According to GGA-PBEsol, ordered LaP0.2As0.8 (Immm) has a V/N of 28.1 Å^3/atom.
At the PET-OMat-S (machine-learned potential) level, ordered In0.5Ga2.5BAs4 (R3m) (remark: without LO-TO splitting) shows a highest-frequency Γ mode without LO–TO splitting of 605 1/cm.
According to MS2, KNaLiCu3P2 (R3m) (remark: doubtful: it includes the strain energy of another functional's geometry) has a ΔEf of -0.32 eV atom⁻¹.
At the GGA-PBEsol level, Sc3Sb2Te (C2/c) (remark: doubtful: it relaxed to a cell whose proportions differ from the given one's by over 8%) shows a ΔEf of -1.08 eV atom⁻¹.